First-principles data

compound, space group, case, theory, remark, result
BaCu2SnGe, I4mm, -, LDA, -, density of states within about 0.2 eV of the Fermi level 0.407 states/eV per atom
TaCuAl, Imma, -, PBEsol, doubtful: two programs disagree under PBEsol, density of states within about 0.2 eV of the Fermi level 0.522 states/eV per atom
MnFe5Al4, P4/mmm, -, TASK, -, density of states within about 0.2 eV of the Fermi level 0.914 states/eV per atom; spin polarisation near the Fermi level -60.85 %; largest spin moment on one atom 2.945 μB
ScZr2Au3Al3, Amm2, -, HSE06, -, density of states within about 0.2 eV of the Fermi level 0.307 states/eV per atom
La4RhAu2In, R-3m, at 4.5 GPa, mTASK, -, density of states within about 0.2 eV of the Fermi level 0.472 states/eV per atom
In3Pt2Ga4, C2/m, on the lattice of Mg3Pt2Ga4, r2SCAN, -, density of states within about 0.2 eV of the Fermi level 0.391 states/eV per atom
Pd2Se3, R-3m, -, r2SCAN+rVV10, -, density of states within about 0.2 eV of the Fermi level 0.312 states/eV per atom
Pd2Ge, P4/nmm, +1.2% equibiaxial strain in (001), r2SCAN, -, "density of states within about 0.2 eV of the Fermi level 0.185 states/eV per atom; energy relative to the unstrained cell 3.088 meV/atom; mean in-plane stress, positive in tension 2.652 GPa"